First-principles data

CsReCl₆ in R3̄m, No. 166
functional: r²SCAN
atomic volume: 31.0 Å³/atom

Rb₂GeBr₂I₂ in I4/mmm, No. 139, -2% biaxial strain in the (001) plane
functional: r²SCAN
atomic volume: 38.3 Å³/atom